DFT results

Calculations on O ingress at the Si-terminated (111) face of CoSi₂ (10.1 O/nm² adlayer (5/cell), weakest-bound atom, subsurface ≤ 2.58 Å deep → 2.58–5.16 Å deep, most stable site of each range, rest on the surface) with BEEF-vdW on rescaled rev-vdW-DF2 geometries (remark: not checked against measurements; the thin clean slab is slightly more stable with its upper planes slid; the layer reconstructs the surface, and other reconstructions may be lower; metastable, as a structure with a displaced host atom lies over 1 eV lower; the saddle leads to a state with a displaced host atom; not the effective barrier, as the route passes a lower minimum that would trap the atom) yield a transition-state energy relative to the initial state, excluding zero-point energy of 0.87 eV. Calculations on outward diffusive transport of F at the mixed Ni–Si termination of NiSi(111) (lattice parameters ordered b < a < c, most weakly bound atom from the F adlayer of 10.4 atoms nm⁻² (8 per cell), remaining adatoms untouched on the surface, moving from its lowest-energy site at 2.15–4.3 Å depth to its lowest-energy site at 0–2.15 Å depth) with BEEF-vdW on rescaled rev-vdW-DF2 geometries (remark: not checked against measurements; a host atom moved far off its site; the saddle leads to a state with a displaced host atom; not the effective barrier, as the route passes a lower minimum that would trap the atom) yield a transition-state energy relative to the initial state, excluding zero-point energy of 0.84 eV. With rev-vdW-DF2, we obtain for outward diffusive transport of F at the mixed Co–Si termination of CoSi(100) (1.3 F atoms/nm², from the lowest-energy site at a depth of 2.15–4.3 Å to the lowest-energy site within 2.15 Å below the surface) (remark: not checked against measurements; the saddle leads to a state with a displaced host atom; not the effective barrier, as the route passes a lower minimum that would trap the atom) a transition-state energy relative to the initial state, excluding zero-point energy of 0.05 eV. Calculations on outward F diffusion at the Si-terminated (112) surface of tetragonal MoSi₂ (4.8 at./nm² of adsorbed F (4 per simulation cell), weakest-bound atom migrating from the deeper (2.15–4.3 Å) to the shallower (≤ 2.15 Å) subsurface region, most stable site in each, others as surface spectators) with BEEF-vdW on rescaled rev-vdW-DF2 geometries (remark: not checked against measurements; metastable, as a structure with a displaced host atom lies lower; not the effective barrier, as the route passes a lower minimum that would trap the atom) yield a transition-state energy relative to the initial state, excluding zero-point energy of 1.15 eV. Calculations on inward hopping of N at the Si termination of tetragonal WSi₂(112) (4.8 N/nm² adlayer (4/cell), weakest-bound atom, subsurface ≤ 2.15 Å deep → 2.15–4.3 Å deep, most stable site of each range, rest on the surface) with BEEF-vdW on rescaled rev-vdW-DF2 geometries (remark: not checked against measurements; not the effective barrier, as the route passes a lower minimum that would trap the atom) yield a transition-state energy relative to the initial state, excluding zero-point energy of 1.98 eV. Calculations on outward diffusion of B at the Si-terminated NiSi2(111) surface (2.0 B atoms/nm², from its most stable site 2.58 to 5.16 Å deep to that up to 2.58 Å deep) with rev-vdW-DF2 (remark: not checked against measurements; the saddle leads to a state with a displaced host atom; not the effective barrier, as the route passes a lower minimum that would trap the atom) yield a transition-state energy relative to the initial state, excluding zero-point energy of 0.19 eV.